DFT results

crystal	space group	theory	lattice thermal conductivity at 300 K by Slack's formula [W/(m K)]
trigonal TaTiAlO6	#150	Slack's formula on r2SCAN's elastic constants	11.1
orthorhombic GeTcO4	#65	Slack's formula on r2SCAN's elastic constants	21.4
orthorhombic ScBeON	#29	Slack's formula on r2SCAN's elastic constants	25.1